Relaxed structures from a DFT study of the aqueous equilibrium [Zn(C2H8N2)2(H2O)2]²⁺ + C2H8N2 ⇌ [Zn(C2H8N2)3]²⁺ + 2 H2O; ligand, in any protonation state: ethylenediamine

They can include metastable forms and fragments. Learned potentials proposed many of the starting structures.

A dissolved species (6 C, 24 H, 6 N and 1 Zn atoms, charge +2, singlet), relaxed in B3LYP-D4 in a continuum of water:
37
pbc="F F F"
Zn 0.005 0.002 -0.001
N -0.697 0.956 1.864
C -1.52 2.122 1.495
C -2.408 1.772 0.305
N -1.575 1.317 -0.822
H -1.253 0.285 2.399
H 0.075 1.236 2.47
H -0.841 2.944 1.219
H -2.145 2.475 2.332
H -3.033 2.641 0.04
H -3.086 0.949 0.58
H -2.143 0.839 -1.523
H -1.15 2.117 -1.296
N 1.638 1.47 -0.268
C 2.465 1.02 -1.401
C 1.569 0.499 -2.52
N 0.71 -0.585 -2.009
H 1.242 2.392 -0.462
H 2.205 1.573 0.576
H 3.116 1.82 -1.789
H 3.117 0.207 -1.044
H 0.915 1.311 -2.877
H 2.189 0.175 -3.372
H -0.063 -0.766 -2.651
H 1.24 -1.457 -1.946
N 1.32 -1.438 1.041
C 0.695 -2.77 0.951
C -0.81 -2.649 1.171
N -1.384 -1.711 0.191
H 1.419 -1.159 2.02
H 2.263 -1.454 0.65
H 1.12 -3.482 1.677
H 0.888 -3.168 -0.057
H -1.274 -3.648 1.117
H -1.003 -2.248 2.179
H -1.487 -2.167 -0.718
H -2.321 -1.419 0.474

A dissolved species (6 C, 26 H, 6 N, 1 O and 1 Zn atoms, charge +2, singlet), relaxed in B3LYP-D4 in a continuum of water:
40
pbc="F F F"
Zn -0.193 -0.118 0.359
N -1.119 1.854 0.787
C -0.021 2.803 1.041
C 1.107 2.564 0.043
N 1.561 1.163 0.125
H -1.754 1.813 1.586
H -1.68 2.169 -0.007
H -0.353 3.853 0.98
H 0.348 2.631 2.064
H 1.927 3.277 0.229
H 0.738 2.74 -0.98
H 2.162 1.037 0.943
H 2.134 0.926 -0.685
N -2.001 -1.242 0.902
C -2.108 -1.258 2.372
C -0.734 -1.503 2.986
N 0.213 -0.479 2.51
H -1.924 -2.196 0.543
H -2.846 -0.846 0.485
H -2.817 -2.023 2.73
H -2.488 -0.276 2.696
H -0.357 -2.488 2.667
H -0.816 -1.518 4.085
H 1.177 -0.767 2.687
H 0.078 0.394 3.025
N -0.82 -0.134 -1.743
C 0.039 0.199 -2.903
C 0.869 -0.976 -3.404
N 1.918 -1.398 -2.463
H -1.277 -1.033 -1.918
H -1.587 0.542 -1.714
H 0.696 1.039 -2.627
H -0.582 0.542 -3.747
H 0.205 -1.837 -3.585
H 1.294 -0.688 -4.382
H 2.617 -0.657 -2.365
H 1.36 -1.805 -0.973
O 0.938 -1.985 -0.057
H 2.419 -2.203 -2.845
H 1.679 -2.113 0.553

A dissolved species (6 C, 24 H, 6 N and 1 Zn atoms, charge +2, singlet), relaxed in B3LYP-D4 in a continuum of water:
37
pbc="F F F"
Zn -0.004 0.004 0
N 1.602 -0.425 -1.462
C 2.199 0.86 -1.868
C 2.344 1.77 -0.652
N 1.03 1.957 -0.011
H 1.252 -0.935 -2.275
H 2.309 -1.024 -1.031
H 1.526 1.331 -2.602
H 3.18 0.731 -2.354
H 3.016 1.298 0.082
H 2.802 2.725 -0.956
H 0.475 2.639 -0.534
H 1.137 2.338 0.93
N 1.138 -0.708 1.756
C 0.574 -2.006 2.167
C 0.259 -2.846 0.934
N -0.661 -2.108 0.051
H 2.123 -0.813 1.503
H 1.111 -0.04 2.528
H 1.252 -2.564 2.834
H -0.354 -1.81 2.727
H 1.187 -3.04 0.373
H -0.151 -3.821 1.244
H -0.679 -2.523 -0.882
H -1.618 -2.165 0.407
N -1.664 0.764 1.247
C -2.596 1.489 0.366
C -2.769 0.725 -0.943
N -1.456 0.529 -1.582
H -2.14 -0.02 1.698
H -1.332 1.369 2
H -2.165 2.482 0.159
H -3.581 1.647 0.837
H -3.198 -0.268 -0.735
H -3.477 1.262 -1.596
H -1.509 -0.191 -2.305
H -1.16 1.386 -2.053

A dissolved species (6 C, 26 H, 6 N, 1 O and 1 Zn atoms, charge +2, singlet), relaxed in B3LYP-D4 in a continuum of water:
40
pbc="F F F"
Zn -0.122 0.419 -0.061
N -1.156 -1.305 0.843
C -0.684 -2.709 0.843
C -0.994 -3.456 -0.447
N -0.263 -2.943 -1.617
H -1.221 -0.993 1.815
H -2.121 -1.283 0.501
H 0.4 -2.716 1.037
H -1.159 -3.268 1.666
H -0.778 -4.525 -0.269
H -2.074 -3.379 -0.659
H 0.743 -3.085 -1.491
H -0.519 -3.486 -2.444
N 0.532 2.296 -1.041
C -0.436 3.347 -0.685
C -1.851 2.784 -0.757
N -1.965 1.603 0.119
H 0.552 2.163 -2.055
H 1.478 2.567 -0.768
H -0.221 3.673 0.346
H -0.355 4.232 -1.337
H -2.579 3.569 -0.493
H -2.068 2.464 -1.788
H -2.085 1.897 1.091
H -2.796 1.059 -0.12
N 0.719 1.036 1.891
C 1.944 0.244 2.104
C 2.726 0.149 0.799
N 1.876 -0.443 -0.251
H 0.069 0.913 2.67
H 0.942 2.033 1.863
H 1.643 -0.765 2.43
H 2.586 0.67 2.892
H 3.65 -0.431 0.959
H 3.021 1.158 0.471
H 2.265 -0.263 -1.177
H 1.851 -1.459 -0.146
O -0.768 -0.361 -2.03
H -0.565 -1.363 -1.943
H -0.218 -0.044 -2.761

A dissolved species with 12 outer waters (6 C, 48 H, 6 N, 12 O and 1 Zn atoms, charge +2, singlet), relaxed in B3LYP-D4 in a continuum of water:
73
pbc="F F F"
Zn 0.249 -0.928 0.918
N 2.117 -1.687 -0.001
C 2.912 -0.515 -0.409
C 2.84 0.56 0.672
N 1.438 0.915 0.938
H 1.93 -2.296 -0.799
H 2.636 -2.25 0.675
H 2.483 -0.121 -1.343
H 3.965 -0.772 -0.611
H 3.277 0.17 1.605
H 3.444 1.429 0.365
H 1.091 1.572 0.238
H 1.337 1.37 1.848
N 0.836 -1.384 3.009
C -0.004 -2.498 3.473
C -0.089 -3.562 2.383
N -0.606 -2.967 1.137
H 1.824 -1.642 3.051
H 0.727 -0.563 3.605
H 0.374 -2.953 4.404
H -1.01 -2.101 3.685
H 0.92 -3.955 2.178
H -0.707 -4.405 2.732
H -0.385 -3.561 0.336
H -1.625 -2.9 1.172
N -1.596 0.085 1.584
C -2.266 0.653 0.403
C -2.136 -0.3 -0.781
N -0.715 -0.595 -1.02
H -2.208 -0.584 2.054
H -1.394 0.815 2.265
H -1.771 1.604 0.159
H -3.33 0.874 0.591
H -2.652 -1.247 -0.559
H -2.624 0.145 -1.664
H -0.613 -1.387 -1.653
H -0.266 0.202 -1.479
O -3.073 2.553 3.372
H -2.339 2.915 2.812
H -3.642 2.067 2.756
O 1.425 -1.949 -3.733
H 0.859 -1.187 -4.019
H 2.021 -1.582 -3.064
O 0.533 1.822 -2.646
H 0.181 1.206 -3.335
H 1.465 1.576 -2.541
O -2.418 -1.752 -3.996
H -1.872 -2.44 -3.543
H -3.046 -1.445 -3.325
O -0.857 3.523 2.112
H -0.626 3.427 1.16
H -0.188 3.004 2.61
O -0.282 0.678 -7.155
H -0.259 1.637 -7.3
H 0.517 0.347 -7.594
O -1.477 0.907 4.919
H -1.611 -0.017 4.655
H -2.134 1.425 4.391
O 0.784 1.948 3.756
H 1.278 2.454 4.418
H 0.02 1.549 4.243
O -0.637 -3.583 -2.941
H -0.638 -3.724 -1.982
H 0.178 -3.054 -3.129
O -0.077 3.612 -0.563
H 0.848 3.894 -0.381
H 0.006 2.945 -1.277
O -0.35 0.008 -4.473
H -1.163 -0.535 -4.326
H -0.338 0.246 -5.429
O 2.524 4.341 0.161
H 2.819 3.66 0.786
H 3.172 4.302 -0.56
